Relaxed structures from a DFT study of interstitial C near the interface of nitrided SiO2 on the polar faces of 4H-SiC

They can include metastable forms and reference structures, such as a clean host or a free molecule. Learned potentials proposed many of the starting structures, and made any amorphous part.

A periodic cell (C84H3N13O62Si122, charge +1, net moment 1 μB), relaxed in r2SCAN:
284
Lattice="11.0972 0 0 -0.4268 11.089 0 -0.4669 -0.38 26.8402" pbc="T T T"
C 7.976 0.69 0.533
C 2.021 2.04 0.694
C 6.33 6.5 0.737
C 3.276 7.275 0.683
C 0.198 7.936 0.672
C 10.121 2.925 0.775
C 1.207 5.044 0.848
N 4.993 1.36 0.914
N 7.075 3.59 0.947
N 8.365 8.775 0.872
N 5.397 9.554 0.859
N 2.44 10.233 0.936
N 10.536 10.96 0.882
N 4.18 4.269 0.963
N 9.239 5.81 0.991
Si 7.095 9.998 1.237
Si 1.569 0.31 1.343
Si 9.72 1.123 1.289
Si 6.668 1.886 1.332
Si 3.747 2.571 1.344
Si 5.017 7.84 1.262
Si 1.984 8.536 1.318
Si 10.037 9.28 1.269
Si 4.129 10.742 1.349
Si 0.762 3.31 1.39
Si 8.757 4.117 1.393
Si 5.829 4.762 1.415
Si 2.936 5.501 1.409
Si -0.169 6.235 1.441
Si 8.035 7.064 1.375
C 1.571 0.36 3.241
C 9.677 1.119 3.202
C 6.696 1.84 3.229
C 3.706 2.575 3.248
C 4.981 7.761 3.185
C 1.981 8.481 3.224
C 10.118 9.233 3.188
C 7.122 10.018 3.175
C 4.132 10.717 3.243
C 0.75 3.305 3.255
C 8.806 4.064 3.259
C 5.845 4.814 3.288
C 2.876 5.549 3.284
C -0.134 6.266 3.306
C 7.959 7.045 3.253
Si 10.529 4.503 3.839
Si 9.662 7.54 3.849
Si 6.683 8.29 3.84
Si 8.83 10.474 3.835
Si 6.266 0.126 3.865
Si 3.28 0.855 3.881
Si 0.295 1.586 3.868
Si 8.393 2.331 3.866
Si 5.418 3.075 3.885
Si 2.449 3.812 3.893
Si 7.547 5.315 3.894
Si 4.578 6.052 3.889
Si 1.589 6.77 3.885
Si 3.698 8.992 3.854
Si 0.713 9.724 3.862
C 10.519 4.471 5.697
C 9.647 7.544 5.738
C 6.267 0.123 5.773
C 3.286 0.863 5.783
C 0.3 1.592 5.771
C 8.396 2.324 5.766
C 5.428 3.084 5.781
C 2.447 3.822 5.785
C 7.553 5.315 5.785
C 4.577 6.058 5.783
C 1.56 6.762 5.805
C 6.674 8.282 5.754
C 3.689 8.989 5.771
C 0.719 9.724 5.771
C 8.837 10.464 5.756
Si -0.204 6.217 6.132
Si 1.58 0.361 6.393
Si 9.688 1.101 6.385
Si 6.696 1.843 6.405
Si 3.728 2.589 6.404
Si 0.74 3.32 6.38
Si 8.81 4.049 6.371
Si 5.849 4.814 6.41
Si 2.884 5.545 6.406
Si 7.941 7.051 6.393
Si 4.979 7.782 6.409
Si 1.987 8.505 6.425
Si 10.121 9.241 6.409
Si 7.124 9.993 6.399
Si 4.135 10.719 6.405
C 10.451 6.146 7.904
C 1.588 0.374 8.283
C 9.698 1.121 8.272
C 6.702 1.85 8.301
C 3.745 2.603 8.291
C 0.753 3.37 8.279
C 8.79 4.043 8.26
C 5.879 4.818 8.307
C 3.002 5.556 8.291
C 7.874 7.089 8.299
C 4.973 7.802 8.309
C 2.048 8.567 8.335
C 10.13 9.25 8.326
C 7.137 10.004 8.302
C 4.158 10.742 8.309
C 0.385 6.485 8.643
Si -0.117 -0.082 8.945
Si 7.993 0.637 8.938
Si 5.006 1.368 8.945
Si 2.047 2.082 8.892
Si 10.104 2.858 8.875
Si 7.116 3.562 8.939
Si 8.999 5.772 8.932
Si 4.211 4.31 8.956
Si 1.402 5.01 8.965
Si 6.215 6.567 8.953
Si 3.305 7.302 8.976
Si 8.406 8.783 8.96
Si 5.43 9.509 8.954
Si 2.467 10.281 8.968
Si 0.392 8.235 9.128
C 10.097 2.858 10.723
C 7.997 0.65 10.838
C 5.004 1.381 10.843
C 2.054 2.083 10.755
C 7.149 3.61 10.834
C 1.203 5.099 10.798
C 9.27 5.827 10.806
C -0.103 -0.071 10.855
C 4.167 4.338 10.867
C 6.273 6.561 10.85
C 3.283 7.289 10.886
C 8.425 8.8 10.853
C 5.423 9.5 10.858
C 2.442 10.255 10.884
C 0.301 8.097 10.973
Si 0.74 3.33 11.185
Si 8.874 4.08 11.45
Si 1.6 0.413 11.527
Si 9.713 1.167 11.456
Si 6.709 1.887 11.459
Si 3.717 2.613 11.48
Si 5.878 4.835 11.5
Si 2.879 5.556 11.533
Si -0.108 6.305 11.486
Si 7.988 7.074 11.456
Si 4.994 7.772 11.52
Si 10.112 9.33 11.541
Si 7.126 10.02 11.476
Si 4.157 10.747 11.487
Si 2.02 8.535 11.554
C 0.744 3.341 12.904
C 6.694 1.904 13.325
C 8.009 7.076 13.315
C 9.732 1.194 13.354
C 3.698 2.627 13.387
C 8.912 4.073 13.364
C 5.916 4.849 13.41
C -0.117 6.272 13.444
C 4.981 7.743 13.441
C 1.991 8.511 13.421
C 10.114 9.345 13.432
C 7.12 10.03 13.362
C 4.149 10.732 13.376
C 1.601 0.435 13.515
C 2.842 5.52 13.457
Si 0.365 1.855 13.931
Si 8.413 2.382 13.946
Si 2.225 3.751 13.918
Si -0.364 4.404 13.922
Si 7.672 5.35 13.944
Si 6.266 0.182 13.973
Si 3.344 0.906 14.031
Si 5.432 3.145 14.012
Si 9.686 7.604 13.981
Si 6.712 8.284 13.996
Si 3.705 9.007 13.976
Si 8.807 10.582 13.982
Si 4.568 5.982 14.086
Si 1.58 6.753 14.109
Si 0.729 9.767 14.113
C 0.744 3.32 15.222
H 6.731 8.273 15.476
O 8.393 2.223 15.584
O 7.966 5.467 15.554
O 3.509 8.967 15.597
O 8.556 10.773 15.611
N 6.308 0.434 15.712
O 3.642 0.987 15.654
O 4.567 5.701 15.721
N 9.516 7.789 15.689
N 5.38 3.121 15.768
N 1.643 6.815 15.881
N 0.749 9.447 15.853
Si 7.926 0.788 16.226
Si 5.061 1.484 16.32
H 0.727 3.298 16.311
Si 2.149 8.456 16.329
Si 9 6.332 16.455
O 10.374 5.457 16.708
Si -0.615 8.79 16.727
Si 5.02 4.511 16.759
Si 0.624 6.269 17.2
O 6.141 5.176 17.729
O 0.037 7.696 17.745
O 7.914 0.901 17.801
O 3.917 3.946 17.846
O 8.237 6.782 17.773
O 9.75 9.701 17.841
O 4.913 1.536 17.933
O 2.6 8.425 17.855
Si 6.886 6.356 18.544
O 1.174 5.663 18.618
O 5.964 7.681 18.695
O 0.303 0.649 18.828
Si 4.003 2.609 18.778
O 2.527 1.999 18.999
Si 10.017 10.483 19.229
Si 7.626 0.4 19.305
O 6.043 10.345 19.341
Si 2.482 8.858 19.394
O 2.094 10.428 19.405
Si 1.734 0.744 19.591
O 9.018 -0.211 19.808
Si 5.551 8.839 19.755
O 7.445 5.81 19.948
Si 0.694 6.376 20.039
O 3.963 8.777 20.021
O 10.152 6.217 20.124
O 1.443 7.835 20.118
O 7.408 1.746 20.167
O 4.649 2.841 20.23
O -0.374 9.801 20.557
Si 8.815 5.526 20.765
O 8.935 3.899 20.892
O 6.252 8.434 21.147
O 1.407 0.862 21.188
Si 7.929 2.715 21.369
O 1.203 5.633 21.391
Si 5.137 2.622 21.752
Si 0.209 10.658 21.832
O 6.558 3.381 21.945
O 5.429 1.07 22.144
O 8.579 6.16 22.223
O 7.584 10.431 22.162
O 8.673 1.833 22.512
Si 6.605 9.203 22.507
O 10.525 0.011 22.785
O 3.982 3.115 22.753
O 1.267 9.881 22.785
Si 8.974 0.318 23.004
Si 1.294 5.768 22.993
O 5.295 9.798 23.236
O 2.35 6.908 23.437
Si 5.269 0.228 23.517
Si 7.724 6.618 23.492
O 7.335 8.173 23.474
O 1.823 4.362 23.56
O 6.389 5.712 23.65
O -0.101 6.121 23.72
O 3.71 0.217 23.86
Si 3.181 3.652 24.036
Si 2.034 10.34 24.144
O 8.622 -0.001 24.572
O 4.586 7.312 24.708
O 6.13 0.854 24.765
O 4.195 4.673 24.78
Si 5.292 5.854 24.815
O 8.627 6.521 24.812
Si 2.987 7.514 24.783
O 2.568 9.048 24.931
O 1.496 0.111 25.11
O 2.649 2.519 25.065
Si 10.12 6.038 25.076
O -0.059 2.143 25.189
O 8.256 2.36 25.336
O 9.979 4.456 25.447
Si 7.59 0.855 25.494
Si 1.419 1.634 25.655
Si 9.727 2.896 25.792
O 2.511 6.688 26.11
O -0.29 7.128 26.107
O 6.132 5.843 26.193
H 0.788 4.679 26.598

A periodic cell (C84H3N13O62Si122, charge +1, net moment 1 μB), relaxed in r2SCAN:
284
Lattice="11.0972 0 0 -0.4268 11.089 0 -0.4669 -0.38 26.8402" pbc="T T T"
C 7.973 0.69 0.535
C 2.015 2.049 0.697
C 6.326 6.498 0.739
C 3.273 7.273 0.673
C 0.191 7.935 0.66
C 10.118 2.928 0.782
C 1.203 5.041 0.84
N 4.993 1.359 0.915
N 8.353 8.773 0.867
N 5.39 9.553 0.854
N 2.436 10.236 0.927
N 10.529 10.96 0.879
N 7.08 3.589 0.961
N 4.186 4.261 0.95
N 9.226 5.807 0.982
Si 7.087 9.997 1.233
Si 1.563 0.317 1.33
Si 9.716 1.125 1.29
Si 6.668 1.885 1.338
Si 3.746 2.571 1.343
Si 5.014 7.838 1.255
Si 1.979 8.537 1.303
Si 10.025 9.277 1.26
Si 4.125 10.743 1.342
Si 0.752 3.317 1.407
Si 8.761 4.119 1.41
Si 5.83 4.759 1.417
Si 2.938 5.492 1.388
Si -0.182 6.231 1.425
Si 8.031 7.061 1.382
C 1.566 0.373 3.223
C 9.673 1.123 3.202
C 6.695 1.841 3.236
C 3.703 2.574 3.249
C 4.983 7.758 3.182
C 1.973 8.478 3.212
C 10.099 9.227 3.178
C 7.111 10.017 3.171
C 4.126 10.717 3.238
C 0.736 3.32 3.281
C 8.815 4.072 3.283
C 5.844 4.812 3.289
C 2.882 5.536 3.255
C -0.148 6.264 3.276
C 7.966 7.043 3.263
Si 1.57 6.732 3.823
Si 6.689 8.287 3.842
Si 3.705 8.989 3.833
Si 0.688 9.742 3.809
Si 8.816 10.48 3.823
Si 6.259 0.126 3.867
Si 3.273 0.854 3.876
Si 0.289 1.592 3.873
Si 8.393 2.338 3.875
Si 5.415 3.075 3.887
Si 2.446 3.811 3.895
Si 10.53 4.54 3.897
Si 7.545 5.315 3.905
Si 4.574 6.047 3.881
Si 9.676 7.525 3.875
C 1.556 6.699 5.693
C 0.676 9.747 5.705
C 8.809 10.48 5.737
C 6.249 0.123 5.778
C 3.277 0.86 5.782
C 0.297 1.592 5.779
C 8.399 2.337 5.775
C 5.424 3.082 5.783
C 2.445 3.821 5.791
C 10.53 4.544 5.783
C 7.55 5.315 5.793
C 4.575 6.051 5.779
C 9.679 7.528 5.773
C 6.685 8.276 5.759
C 3.681 8.976 5.771
Si 1.925 8.439 6.133
Si 1.579 0.353 6.393
Si 9.681 1.104 6.387
Si 6.696 1.849 6.407
Si 3.722 2.589 6.404
Si 0.731 3.327 6.398
Si 8.819 4.068 6.394
Si 5.849 4.812 6.412
Si 2.877 5.551 6.39
Si -0.152 6.272 6.371
Si 7.972 7.04 6.404
Si 4.995 7.764 6.407
Si 10.074 9.26 6.381
Si 7.107 9.996 6.396
Si 4.114 10.718 6.413
C 1.511 8.382 7.915
C 1.592 0.347 8.299
C 9.695 1.114 8.274
C 6.719 1.871 8.303
C 3.734 2.605 8.292
C 0.743 3.351 8.286
C 8.824 4.079 8.272
C 5.858 4.817 8.31
C 2.895 5.592 8.29
C -0.159 6.272 8.265
C 8.01 7.041 8.306
C 5.106 7.765 8.306
C 10.011 9.305 8.289
C 7.103 10.015 8.299
C 4.167 10.764 8.325
C 2.506 8.651 8.732
Si 7.992 0.64 8.94
Si 2.029 2.097 8.897
Si 10.099 2.846 8.871
Si 7.138 3.592 8.941
Si 1.178 5.114 8.901
Si 9.257 5.779 8.933
Si 6.337 6.528 8.949
Si 0.036 8.002 8.944
Si 8.353 8.791 8.945
Si -0.127 -0.094 8.953
Si 5.027 1.401 8.953
Si 4.156 4.322 8.951
Si 5.432 9.509 8.966
Si 3.531 7.182 9.06
Si 2.515 10.435 9.136
C 10.097 2.852 10.722
C 7.996 0.646 10.841
C 2.05 2.09 10.763
C 7.151 3.61 10.838
C 1.181 5.127 10.761
C 9.285 5.812 10.836
C 6.297 6.552 10.849
C 0.281 8.044 10.828
C 8.414 8.793 10.841
C -0.099 -0.078 10.859
C 5.01 1.387 10.851
C 4.158 4.337 10.864
C 3.327 7.257 10.928
C 5.416 9.499 10.87
C 2.442 10.312 10.986
Si 0.738 3.355 11.171
Si 9.715 1.163 11.455
Si 6.717 1.891 11.464
Si 3.715 2.614 11.485
Si 8.877 4.077 11.454
Si 5.879 4.831 11.496
Si 2.858 5.533 11.532
Si -0.109 6.292 11.497
Si 8.005 7.059 11.455
Si 5.027 7.764 11.543
Si 2.002 8.521 11.484
Si 10.119 9.305 11.493
Si 7.128 10.017 11.479
Si 4.174 10.763 11.53
Si 1.581 0.444 11.574
C 0.744 3.346 12.896
C 6.698 1.9 13.332
C 8.011 7.073 13.316
C 9.735 1.191 13.351
C 3.698 2.625 13.393
C 8.912 4.068 13.371
C 5.914 4.845 13.407
C -0.116 6.275 13.446
C 1.977 8.5 13.372
C 10.124 9.328 13.397
C 7.124 10.026 13.365
C 4.16 10.733 13.402
C 1.593 0.444 13.542
C 2.836 5.512 13.455
C 4.99 7.739 13.451
Si 0.36 1.864 13.936
Si 2.22 3.75 13.92
Si -0.365 4.406 13.919
Si 7.671 5.347 13.943
Si 6.277 0.179 13.988
Si 3.346 0.907 14.049
Si 8.418 2.378 13.95
Si 5.435 3.142 14.015
Si 9.688 7.6 13.975
Si 6.721 8.281 14.006
Si 3.695 8.998 13.953
Si 8.818 10.574 13.967
Si 4.565 5.975 14.083
Si 1.578 6.75 14.1
Si 0.727 9.759 14.095
C 0.737 3.328 15.22
H 6.742 8.275 15.485
O 8.41 2.213 15.588
O 7.955 5.471 15.555
O 3.487 8.954 15.57
O 8.576 10.761 15.6
N 6.326 0.431 15.724
O 3.655 0.989 15.668
O 4.56 5.694 15.718
N 9.511 7.794 15.682
N 5.391 3.12 15.771
N 0.744 9.439 15.836
N 1.639 6.809 15.873
Si 7.949 0.777 16.227
Si 5.078 1.484 16.328
H 0.718 3.306 16.309
Si 2.139 8.447 16.321
Si 8.991 6.338 16.45
O 10.363 5.461 16.703
Si -0.618 8.792 16.719
Si 5.021 4.509 16.758
Si 0.617 6.267 17.191
O 6.138 5.182 17.727
O 0.039 7.697 17.735
O 7.944 0.888 17.803
O 3.918 3.943 17.844
O 8.231 6.794 17.769
O 2.606 8.422 17.842
O 9.758 9.705 17.84
O 4.929 1.539 17.941
Si 6.882 6.362 18.541
O 1.168 5.661 18.609
O 5.958 7.685 18.695
O 0.291 0.658 18.837
Si 4.005 2.608 18.777
O 2.529 1.995 18.988
Si 10.017 10.481 19.233
Si 7.632 0.395 19.305
O 6.04 10.349 19.335
Si 2.478 8.859 19.38
O 2.081 10.425 19.379
Si 1.731 0.745 19.585
O 9.014 -0.232 19.817
Si 5.545 8.845 19.752
O 7.444 5.812 19.942
Si 0.692 6.375 20.031
O 3.957 8.787 20.015
O 10.151 6.219 20.119
O 1.442 7.834 20.105
O 7.415 1.744 20.162
O 4.64 2.842 20.232
O -0.368 9.802 20.559
Si 8.813 5.529 20.76
O 8.934 3.902 20.889
O 6.245 8.443 21.146
O 1.42 0.859 21.185
Si 7.928 2.716 21.365
O 1.204 5.635 21.382
Si 5.135 2.624 21.752
Si 0.212 10.662 21.832
O 6.557 3.383 21.937
O 5.429 1.072 22.145
O 8.573 6.166 22.216
O 7.582 10.434 22.169
O 8.669 1.837 22.513
Si 6.6 9.206 22.508
O 10.526 0.023 22.779
O 3.983 3.118 22.757
O 1.264 9.886 22.793
Si 8.974 0.323 23.005
Si 1.295 5.773 22.985
O 5.29 9.802 23.238
O 2.348 6.917 23.429
Si 5.267 0.232 23.519
Si 7.719 6.618 23.487
O 7.325 8.172 23.472
O 1.824 4.368 23.554
O 6.387 5.709 23.649
O -0.104 6.122 23.709
O 3.708 0.225 23.864
Si 3.179 3.658 24.036
Si 2.032 10.347 24.149
O 8.625 0.007 24.575
O 4.585 7.314 24.704
O 6.129 0.857 24.766
O 4.192 4.676 24.782
Si 5.292 5.855 24.816
O 8.625 6.522 24.805
Si 2.987 7.518 24.775
O 2.571 9.052 24.931
O 1.496 0.118 25.117
O 2.641 2.527 25.065
Si 10.118 6.04 25.065
O -0.067 2.145 25.192
O 8.25 2.365 25.342
O 9.978 4.459 25.443
Si 7.589 0.859 25.497
Si 1.413 1.643 25.658
Si 9.722 2.902 25.798
O 2.508 6.689 26.1
O -0.293 7.132 26.095
O 6.131 5.845 26.195
H 0.778 4.656 26.589

A periodic cell (C84H3N13O62Si122, charge +1, net moment 1 μB), relaxed in r2SCAN:
284
Lattice="11.0972 0 0 -0.4268 11.089 0 -0.4669 -0.38 26.8402" pbc="T T T"
C 7.956 0.71 0.526
C 2 2.071 0.695
C 6.316 6.521 0.743
C 3.262 7.295 0.677
C 0.183 7.959 0.662
C 10.103 2.95 0.775
C 1.192 5.073 0.84
N 4.977 1.385 0.911
N 8.341 8.794 0.866
N 5.377 9.575 0.853
N 2.424 10.26 0.925
N 10.515 10.981 0.874
N 7.067 3.615 0.96
N 4.167 4.291 0.963
N 9.222 5.834 0.991
Si 7.074 10.017 1.231
Si 1.549 0.337 1.329
Si 9.697 1.145 1.276
Si 6.654 1.909 1.332
Si 3.729 2.596 1.343
Si 5.002 7.86 1.26
Si 1.97 8.559 1.303
Si 10.014 9.297 1.259
Si 4.112 10.767 1.339
Si 0.739 3.348 1.394
Si 8.751 4.144 1.408
Si 5.815 4.784 1.421
Si 2.92 5.523 1.407
Si -0.185 6.26 1.439
Si 8.021 7.084 1.385
C 1.546 0.392 3.224
C 9.646 1.144 3.179
C 6.679 1.863 3.23
C 3.686 2.598 3.248
C 4.969 7.781 3.186
C 1.969 8.504 3.205
C 10.089 9.244 3.174
C 7.1 10.037 3.172
C 4.117 10.742 3.235
C 0.722 3.355 3.261
C 8.804 4.097 3.281
C 5.829 4.835 3.292
C 2.859 5.571 3.28
C -0.147 6.297 3.294
C 7.952 7.064 3.265
Si 0.256 1.631 3.826
Si 6.675 8.306 3.843
Si 3.688 9.016 3.837
Si 0.681 9.743 3.812
Si 8.81 10.497 3.814
Si 6.25 0.148 3.865
Si 3.262 0.875 3.869
Si 8.376 2.363 3.866
Si 5.399 3.096 3.885
Si 2.428 3.837 3.894
Si 10.52 4.572 3.898
Si 7.53 5.335 3.905
Si 4.56 6.071 3.889
Si 1.563 6.79 3.873
Si 9.662 7.545 3.879
C 0.237 1.651 5.701
C 0.675 9.74 5.697
C 8.812 10.492 5.729
C 6.248 0.142 5.781
C 3.252 0.871 5.782
C 8.377 2.362 5.765
C 5.403 3.096 5.781
C 2.426 3.845 5.79
C 10.523 4.582 5.785
C 7.531 5.328 5.792
C 4.559 6.073 5.786
C 1.559 6.796 5.769
C 9.659 7.539 5.773
C 6.674 8.29 5.762
C 3.69 9.012 5.764
Si 1.488 0.399 6.25
Si 1.966 8.531 6.31
Si 9.652 1.126 6.363
Si 6.681 1.869 6.405
Si 3.701 2.6 6.398
Si 0.708 3.346 6.378
Si 8.81 4.09 6.39
Si 5.828 4.826 6.409
Si 2.853 5.583 6.393
Si -0.155 6.312 6.39
Si 7.955 7.05 6.404
Si 4.979 7.791 6.403
Si 10.08 9.258 6.377
Si 7.116 10.005 6.388
Si 4.114 10.73 6.41
C 1.369 0.357 8.084
C 1.833 8.691 8.208
C 9.631 1.127 8.253
C 6.7 1.879 8.306
C 3.713 2.585 8.288
C 0.727 3.322 8.268
C 8.816 4.093 8.27
C 5.827 4.817 8.307
C 2.849 5.627 8.285
C -0.15 6.304 8.278
C 7.963 7.034 8.306
C 5.002 7.796 8.312
C 10.07 9.241 8.283
C 7.176 9.994 8.292
C 4.306 10.732 8.336
C 1.562 10.184 8.491
Si 2.004 2.026 8.846
Si 10.872 -0.113 8.903
Si 7.971 0.641 8.935
Si 10.08 2.839 8.857
Si 7.128 3.599 8.935
Si 4.124 4.336 8.948
Si 1.149 5.093 8.883
Si 9.254 5.799 8.927
Si 6.266 6.532 8.947
Si 8.408 8.752 8.936
Si 5.028 1.394 8.97
Si 3.31 7.335 8.984
Si 0.221 8.016 8.958
Si 5.541 9.483 8.96
Si 2.981 10.092 9.382
C 2.066 2.012 10.723
C 10.102 2.825 10.71
C 1.179 5.085 10.746
C -0.076 -0.115 10.819
C 8.013 0.625 10.838
C 7.155 3.591 10.834
C 9.289 5.795 10.833
C 6.289 6.532 10.845
C 8.442 8.765 10.838
C 5.025 1.35 10.874
C 4.154 4.31 10.858
C 3.3 7.258 10.882
C 0.32 8.015 10.867
C 5.462 9.473 10.878
Si 0.752 3.304 11.143
C 2.562 10.18 11.123
Si 9.74 1.135 11.442
Si 8.886 4.057 11.442
Si 8.009 7.036 11.448
Si 1.619 0.368 11.527
Si 6.738 1.871 11.47
Si 3.72 2.578 11.474
Si 5.879 4.808 11.489
Si 2.856 5.514 11.501
Si -0.101 6.259 11.496
Si 5.018 7.737 11.524
Si 10.146 9.271 11.488
Si 7.171 9.992 11.486
Si 2.017 8.441 11.584
Si 4.265 10.729 11.628
C 0.771 3.303 12.871
C 9.761 1.159 13.34
C 6.723 1.873 13.34
C 8.024 7.045 13.31
C 3.715 2.591 13.386
C 8.93 4.04 13.358
C 5.926 4.818 13.399
C 2.847 5.486 13.437
C -0.101 6.237 13.449
C 4.997 7.709 13.438
C 1.996 8.449 13.441
C 10.147 9.299 13.399
C 7.153 9.999 13.374
C 1.628 0.395 13.523
C 4.211 10.703 13.473
Si 0.39 1.823 13.912
Si 8.447 2.353 13.945
Si 2.24 3.718 13.9
Si -0.344 4.365 13.899
Si 7.687 5.317 13.935
Si 6.322 0.158 14.025
Si 5.453 3.117 14.012
Si 9.703 7.568 13.973
Si 6.734 8.249 13.997
Si 3.721 8.959 13.994
Si 8.847 10.546 13.973
Si 3.371 0.88 14.062
Si 4.576 5.946 14.069
Si 1.587 6.701 14.128
Si 0.745 9.722 14.114
C 0.76 3.289 15.197
O 7.968 5.438 15.547
H 6.738 8.238 15.477
O 8.452 2.2 15.584
O 3.515 8.905 15.61
O 8.608 10.749 15.606
O 3.679 0.975 15.682
O 4.565 5.673 15.705
N 9.525 7.762 15.681
N 6.366 0.425 15.753
N 5.409 3.105 15.769
N 1.647 6.763 15.896
N 0.758 9.407 15.855
Si 7.992 0.772 16.241
Si 5.105 1.473 16.34
H 0.74 3.27 16.286
Si 2.15 8.405 16.338
Si 9.001 6.305 16.448
O 10.369 5.424 16.712
Si -0.611 8.76 16.729
Si 5.025 4.495 16.751
Si 0.618 6.23 17.211
O 6.133 5.174 17.726
O 0.037 7.663 17.746
O 7.992 0.894 17.816
O 3.915 3.928 17.829
O 8.235 6.767 17.761
O 9.759 9.672 17.848
O 2.603 8.383 17.862
O 4.951 1.538 17.951
Si 6.883 6.355 18.536
O 1.166 5.634 18.633
O 5.968 7.685 18.683
O 0.297 0.631 18.828
Si 4.007 2.6 18.775
O 2.536 1.972 18.977
Si 10.021 10.458 19.236
Si 7.647 0.391 19.309
O 6.049 10.349 19.317
Si 2.485 8.84 19.394
O 2.088 10.406 19.383
Si 1.735 0.725 19.58
Si 5.556 8.845 19.741
O 9.021 -0.252 19.826
O 7.439 5.815 19.944
Si 0.689 6.364 20.047
O 3.97 8.779 20.015
O 10.147 6.22 20.129
O 1.449 7.819 20.123
O 7.422 1.737 20.167
O 4.63 2.855 20.231
O -0.362 9.786 20.564
Si 8.807 5.531 20.766
O 8.928 3.905 20.889
O 6.263 8.45 21.133
O 1.419 0.849 21.178
Si 7.926 2.717 21.368
O 1.195 5.623 21.399
Si 5.124 2.633 21.751
Si 0.21 10.656 21.833
O 6.551 3.383 21.935
O 5.407 1.078 22.134
O 8.565 6.167 22.222
O 7.567 10.452 22.173
O 8.67 1.846 22.518
Si 6.593 9.215 22.501
O 10.519 0.022 22.772
O 3.976 3.134 22.757
O 1.259 9.887 22.8
Si 8.971 0.331 23.008
Si 1.286 5.78 22.999
O 5.272 9.803 23.216
O 2.338 6.928 23.433
Si 5.255 0.234 23.508
Si 7.712 6.63 23.491
O 7.318 8.184 23.468
O 1.818 4.38 23.577
O 6.382 5.719 23.654
O -0.113 6.136 23.717
O 3.7 0.229 23.867
Si 3.177 3.667 24.044
Si 2.023 10.355 24.157
O 8.626 0.017 24.579
O 6.126 0.859 24.748
O 4.577 7.325 24.7
O 4.193 4.683 24.79
Si 5.286 5.868 24.82
O 8.617 6.546 24.809
Si 2.979 7.528 24.78
O 2.56 9.061 24.941
O 1.484 0.132 25.116
O 2.641 2.531 25.067
Si 10.108 6.058 25.073
O -0.075 2.165 25.187
O 8.239 2.378 25.333
O 9.961 4.477 25.443
Si 7.579 0.87 25.49
Si 1.403 1.658 25.657
Si 9.709 2.918 25.792
O 2.507 6.696 26.104
O -0.299 7.151 26.098
O 6.124 5.868 26.199
H 0.777 4.707 26.59
